Simulation summary

h-BN [P63/mmc], Mg on B's site next to O on N's site, at the measured lattice, charge +1, spin 1/2, about Cs symmetry, nucleus: B with 3 N at 1.43 to 1.47 Å, 1.43 Å from the atom with the most spin, mean of 2 alike | r2SCAN on HSE06 geometries | C_Q(¹¹B) 3.65 MHz | Voronoi spin population of the atom 0.007 electrons
4H-SiC [P63mc], Al on Si's site next to B on C's site, 4H polytype, charge +1, spin 1/2, on the hexagonal site of Si and the quasi-cubic site of C, about Cs symmetry, nucleus: B with 3 Si at 1.93 to 1.96 Å and 1 Al at 2.38 Å, part of the defect and with the most spin | r2SCAN on HSE06 geometries (remark: this charge is never the stable one; probably depends on the cell's size; a mean over unlike nuclei or directions) | C_Q(¹¹B) 4.62 MHz | Voronoi spin population of the atom 0.134 electrons
α-quartz SiO2, complex of Si-site B and Si-site Zr, charge 0, spin 1/2, about C1 symmetry, nucleus: B with 4 O at 1.40 to 1.49 Å, part of the defect, 1.48 Å from the atom with the most spin | r2SCAN on HSE06 geometries | C_Q(¹¹B) 1.04 MHz | Voronoi spin population of the atom -0.015 electrons
Si, complex of B on a lattice site and Se on a lattice site, charge 0, spin 1/2, about Cs symmetry, nucleus: B with 3 Si at 2.07 Å and 1 Se at 2.38 Å, part of the defect, 4.1 Å from the atom with the most spin | DFT-HSE06 (remark: probably depends on the cell's size) | C_Q(¹¹B) 2.84 MHz | EFG asymmetry parameter η 0.00 | Voronoi spin population of the atom 0.087 electrons | spin-up minus spin-down s occupation in the atom's PAW sphere 0.003 electrons | p contribution to the site's PAW-sphere spin magnetisation 0.037 electrons